## Ba-Sr-Ca compound Ba3Sr2Ca2 (C2/m)
r2SCAN results
ρλ along the worst axis: 209 ×10⁻¹⁶ Ω m²

## francium silver fluoride (FrAgF6) (R-3m)
r2SCAN shifted to the HSE06 gap + SOC results
static refractive index n(0): 1.84
clamped-ion dielectric permittivity ε(∞): 3.39
refractive index n (λ = 589 nm): 1.94
long-wavelength Δn: 0.083
optical birefringence at 589 nm: 0.121
Abbe value: 10

## silver lead neptunium iodide (Ag2PbNpI8) (P-1)
r2SCAN+U results
calculated min. direct gap: 0.82 eV
calculated band gap including spin-orbit coupling: 0.71 eV

## cesium mercury chloride (CsHg5Cl11) (C2/m)
HSE06 results
calculated VBM–CBM gap: 3.93 eV

## C10H8O4 (C2/c)
r2SCAN+rVV10 shifted to the HSE06 gap results
static refractive index n(0): 1.71
clamped-ion dielectric permittivity ε(∞): 2.91
refractive index n (λ = 589 nm): 1.73
long-wavelength Δn: 0.151
optical birefringence at 589 nm: 0.168
Abbe value: 48

## Ru4Ga3Sn (P4/mmm)
r2SCAN results
ħω_p (intraband, unscreened): 6.63 eV
minimum unscreened plasma energy over polarizations: 6.37 eV
lowest bulk plasmon energy: 1.69 eV
width of the transparent window on the high-energy side of the plasmon: 0.00 eV
opaque-surface solar absorptance α_sol: 41 %
visible light transmittance of a 10 nm film: 34 %

## lithium ytterbium tantalum fluoride (Li2YbTaF8) (I-4)
r2SCAN results
calculated VBM–CBM gap: 0.00 eV

## Cr5S8 (C2/m)
r2SCAN results
first-neighbor distance r(Cr–S): 2.33 angstrom

## Ba-Pd-In compound Ba3PdIn2 (C2/c)
r2SCAN results
ρλ along the worst axis: 90.2 ×10⁻¹⁶ Ω m²

## La2Ir4Ga3Al (P-4m2)
r2SCAN results
ρλ along the worst axis: 24.6 ×10⁻¹⁶ Ω m²

## magnesium hafnium niobium nitride (MgHfNb2N4) (P2/m)
r2SCAN results
volume per atom: 10.8 Å³/atom

## mercury rhenium oxide (HgReO4) (P21/c)
r2SCAN+rVV10 results
pressure coefficient of the band gap dE_g/dP: -113 meV/GPa
calculated bandgap volume deformation potential α_V: 2.78 eV
calculated hydrostatic deformation potential of the lowest direct gap (dE/d ln V): 2.78 eV
inverse volume compressibility: 24.7 GPa